{"compound": "cobalt monosilicide", "space_group": "P2₁3", "system": "Rh at the Co position", "method": "DFT-r2SCAN", "remark": "not checked against measurements", "formation energy relative to that of Rh's most stable site (extreme Co-rich limit, where a native defect costs no energy) [eV]": 0.00, "formation energy relative to that of Rh's most stable site (extreme Si-rich limit, where a native defect costs no energy) [eV]": 0.00, "formation energy relative to that of Rh's most stable site (chemical potentials midway between their two extremes) [eV]": 0.00}
{"compound": "scandium trialuminide", "space_group": "Pm-3m", "system": "off-center substitutional Rh at the Sc site", "method": "DFT-PBEsol", "remark": "not checked against measurements", "formation energy relative to that of Rh's most stable site (extreme Al-rich limit, where a native defect costs no energy) [eV]": 0.00, "formation energy relative to that of Rh's most stable site (extreme Sc-rich limit, where a native defect costs no energy) [eV]": 3.00, "formation energy relative to that of Rh's most stable site (chemical potentials midway between their two extremes) [eV]": 1.31}
{"compound": "CuAl2", "space_group": "I4/mcm", "system": "Rh on Cu's site", "method": "DFT-PBEsol", "remark": "not checked against measurements", "formation energy relative to that of Rh's most stable site (extreme Cu-rich limit, where a native defect costs no energy) [eV]": 0.00, "formation energy relative to that of Rh's most stable site (extreme Al-rich limit, where a native defect costs no energy) [eV]": 0.00, "formation energy relative to that of Rh's most stable site (chemical potentials midway between their two extremes) [eV]": 0.00}